| Formula | Space group | Theory | Remark | Mean distance between the Li site and its first-shell neighbors [Å] |
|---|---|---|---|---|
| Li4IrO4 | C2/m | r²SCAN | not the ground state | 2.166 |
| Li4H2O2BrCl | Pm | r²SCAN | - | 2.272 |